Calculated properties

compound, symmetry, system, method, min. optical phonon freq. at Γ (imag. as negative) [1/cm]
GaAl3As2BiSb, Cm, -, PET-OMat-S (machine-learned potential), 42.42
Pb2CdI6, P-31m, at 1.5 GPa, r2SCAN+D3(BJ), 14.60
AlNiPtCo2Si, I2_12_12_1, "-1.5% biaxial strain in the (100) plane, other dimensions held", PBEsol, 88.84
Al3RuTaTi, Amm2, -, PBEsol, 112.6